DFT results

DFT-r2SCAN run on orthorhombic MgVO₃ (space group Cmcm), tungsten dopant on a vanadium site (W_{V}), 1 in 8 finished: theoretical E_gap (HOMO-LUMO) = 0.266 eV
DFT (LDA) run on InGaPSb (space group Pmm2), neutral In-on-Sb antisite (next to 4 In), 32-atom cell finished: theoretical E_gap (HOMO-LUMO) = 0.000 eV